First-principles data

1. ferroelectric orthorhombic HfO2, vacancy–F complex (V_O–F_O), charge 0, spin 1/2, on the O site with 3 Hf at a mean 2.10 Å and the O site with 4 Hf at a mean 2.18 Å, about C1 symmetry, nucleus: Hf with 7 O at 2.03 to 2.26 Å, 5.9 Å from the atom with the most spin: HSE06 (remark: the electron may be partly the host's own) ∫(ρ↑ − ρ↓) dV over the atom's Voronoi cell 0.003 electrons, integrated d spin density inside the atomic PAW sphere 0.003 electrons